DFT results

interstitial O near a-SiO<sub>2</sub> on a-InGaZnO<sub>4</sub>, model 2 (a-InGaZnO<sub>4</sub>, distance to interface 2 = 4.0 Å, q = +1: bonds to 2 In + 1 Zn, q = -2: bonds to 2 In + 1 Zn) was studied in HSE06 (remark: one site in one model; the defect moves or rebonds away from this site; this method missed its lab check), where its Fermi level above the amorphous InGaZnO<sub>4</sub> VBM at which charge states +1 and 0 have equal formation energy equals 1.19 eV, its trap level (+1/0) below E<sub>C</sub> of a-InGaZnO<sub>4</sub> equals 1.44 eV, its Fermi level above the amorphous SiO<sub>2</sub> VBM at which charge states +1 and 0 have equal formation energy equals 1.92 eV and its trap level (+1/0) below E<sub>C</sub> of a-SiO<sub>2</sub> equals 5.55 eV.
Within r2SCAN, C substituting for O, with H added, near the a-HfO<sub>2</sub>/a-InGaZnO<sub>4</sub> interface (3.1 Å into the a-InGaZnO<sub>4</sub> from interface 1) (remark: one site in one model; one charge is only metastable; the glass itself may hold the carrier; the passivant doesn't stay bonded at the defect; includes a wider rearrangement of the stack; its depth differs with its charge; the same calculation in HSE06 missed its lab check) is found to have a Fermi level above the amorphous InGaZnO<sub>4</sub> VBM at which charge states +4 and +3 have equal formation energy of 1.62 eV and a Fermi level above the amorphous InGaZnO<sub>4</sub> VBM at which charge states +3 and -1 have equal formation energy of 2.22 eV.